Q: What does DD-PBE0 give for one Cl atom replacing one O atom in a-InGaZnO4 (at an O site originally bonded to Ga at 1.86 Å, Zn at 1.97 Å, In at 2.21 Å) (remark: a learned potential made the glass; not checked against measurements; one site in one model)?
A: The V_O filling energy per ½Cl2 (charge 0 vacant, +1 occupied, ε_F at the CBM, negative if energy is released) is -1.33 eV and the V_O filling energy per ½Cl2 (charge +2 vacant, +1 occupied, ε_F at the CBM, negative if energy is released) is -2.28 eV.